First-principles data

Q: What does HISS give for an interfacial Ge dangling bond (Si₂Ge back-bonds) at SiO2 on unstrained Si0.25Ge0.75(001) (1.4 Å into the Si0.25Ge0.75 from interface 1, total charge +1, reaction: Ge-H → bare Ge + H in a nearby bond) (remark: one path at one site in one model; the same calculation in HSE06 missed its lab check)?
A: The saddle-point energy relative to the isolated neutral passivated site and a hole at the top of the Si0.25Ge0.75 valence band is 2.33 eV and the relative energy of the final state, referenced to the neutral passivated site and a Si0.25Ge0.75 VBM hole is 1.62 eV.